Compound, Space group, Case, Functional, ΔV/V_0 [%]
Al3NiRu2, P-3m1, P = 2.5 GPa, DFT (r2SCAN), -1.169
gamma′-GaSe, -, P = 2 GPa, HSE06+D3, -6.502
chalcopyrite ZnSiN2, -, P = 5 GPa, DFT (r2SCAN), -2.149
OsThH6, R-3m, P = 2 GPa, DFT (r2SCAN), -1.793
PbK2GeBr6, R3, P = 1.5 GPa, hybrid DFT (HSE06), -10.26
Cu2SrO3, Cmmm, P = 15 GPa, DFT (PBEsol), -12.44
ordered Mg0.5Zn0.5O, R3m, P = 6 GPa, DFT (r2SCAN), -3.895
Al2GaN3, P4/nmm, P = 5 GPa, DFT (r2SCAN), -1.798
TlSe-type InGaTe2, I4/mcm, at 2 GPa, DFT (r2SCAN), -6.969
chalcopyrite AgGaSe2, I-42d, at 1.5 GPa, hybrid DFT (HSE06), -2.543
CrNi2Ag, P4/mmm, at 10 GPa, DFT (r2SCAN), -4.605
wurtzite CdTe, -, P = 4 GPa, DFT (r2SCAN), -7.854
Ga5N2As3, R3m, at 6 GPa, DFT (r2SCAN), -5.610
ordered In0.5Ga0.5N, R-3m, P = 3 GPa, DFT (r2SCAN), -1.367
Sc2Ba2O5, P4/mmm, P = 9 GPa, hybrid DFT (HSE06), -6.627
MoHfS3Te, P3m1, P = 0.5 GPa, r²SCAN+D3(BJ), -1.296